Simulation summary

Al2PAs (R3, #146), C substituting for P (site 1 of 2), 1 of 8 replaced by DFT-HSE06 => calculated widest gap near the Fermi level 1.242 eV, calculated gap between filled and empty levels 0.000 eV
Al7P5As2 (Cm, #8), In substituting for Al (site 6 of 7), 1 of 21 replaced by DFT-HSE06 => calculated widest gap near the Fermi level 2.146 eV, calculated gap between filled and empty levels 2.146 eV
AlCuSSe (I212121, #24) by DFT-PBEsol => calculated widest gap near the Fermi level 1.296 eV, calculated gap between filled and empty levels 1.296 eV
2H-MoTe2 (P63/mmc, #194), La substituting for Mo, 1 of 8 replaced by DD-r2SCANH (remark: doubtful: a hybrid seldom loses a moment, so this one has probably kept a false state from its start) => calculated widest gap near the Fermi level 0.480 eV, calculated gap between filled and empty levels 0.000 eV, net spin moment of the cell 0.000 μB, largest spin moment on one atom 0.000 μB; vs experiment: undoped MoTe2 (2H, P63/mmc): band gap 1.0 eV